DFT results

crystal, symmetry, functional, result
orthorhombic CuRhZr, "Imm2, no. 44", r2SCAN meta-GGA, nearest-neighbour bond length d(Zr–Cu) 2.74 Å; nearest-neighbour bond length d(Zr–Rh) 2.75 Å
PaNi2H6, P6/mmm, r2SCAN meta-GGA, nearest-neighbour bond length d(Ni–H) 1.64 Å; nearest-neighbour bond length d(Pa–H) 2.40 Å
orthorhombic LaCa3P2N, "Immm, no. 71", r2SCAN meta-GGA, nearest-neighbour bond length d(Ca–N) 2.33 Å; nearest-neighbour bond length d(La–N) 2.40 Å; nearest-neighbour bond length d(Ca–P) 2.84 Å
cubic AlV2Ti, "F-43m, no. 216", r2SCAN meta-GGA, nearest-neighbour bond length d(Ti–Al) 2.70 Å; nearest-neighbour bond length d(Ti–V) 2.70 Å; smallest vanadium–vanadium separation d_min 2.70 Å
monoclinic BiBa6As2P, "P2_1/c, no. 14", r2SCAN+rVV10, nearest-neighbour bond length d(Ba–P) 3.10 Å; nearest-neighbour bond length d(Ba–As) 3.22 Å; nearest-neighbour bond length d(Ba–Bi) 3.37 Å
monoclinic SnPd2Y, "P2_1/m, no. 11", r2SCAN meta-GGA, nearest-neighbour bond length d(Pd–Sn) 2.79 Å; nearest-neighbour bond length d(Y–Pd) 2.79 Å
orthorhombic Co3Ce2Ge5, "Ibam, no. 72", r2SCAN meta-GGA, nearest-neighbour bond length d(Co–Ge) 2.31 Å; nearest-neighbour bond length d(Ce–Ge) 2.92 Å
orthorhombic GaRh2Y6, "Immm, no. 71", r2SCAN meta-GGA, smallest rhodium–rhodium separation d_min 2.64 Å; nearest-neighbour bond length d(Y–Rh) 2.71 Å; nearest-neighbour bond length d(Y–Ga) 3.07 Å
triclinic ZnK3F6, "P-1, no. 2", r2SCAN meta-GGA, nearest-neighbour bond length d(Zn–F) 1.85 Å; nearest-neighbour bond length d(K–F) 2.52 Å
orthorhombic Al3Zn3Sc2, "Pmmm, no. 47", r2SCAN meta-GGA, nearest-neighbour bond length d(Sc–Zn) 2.86 Å; nearest-neighbour bond length d(Zn–Al) 2.86 Å; smallest aluminum–aluminum separation d_min 2.87 Å
tetragonal ZnCoBaP, "P4/nmm, no. 129", r2SCAN+rVV10, nearest-neighbour bond length d(Co–P) 2.20 Å; smallest zinc–zinc separation d_min 2.67 Å; nearest-neighbour bond length d(Ba–P) 3.21 Å
rhombohedral Co3Th, "R-3m, no. 166", r2SCAN meta-GGA, smallest cobalt–cobalt separation d_min 2.43 Å; nearest-neighbour bond length d(Th–Co) 2.84 Å